We ran PET-MAD-S 1.6 (machine-learned potential) on CaBa3SbTe2Cl in Immm, orthorhombic (remark: doubtful: the cell and its end members may not have kept one structure) and found that its energy of mixing from Ba4SbTe2Cl and Ca4SbTe2Cl in the I4/mmm structure is 43.67 meV/atom.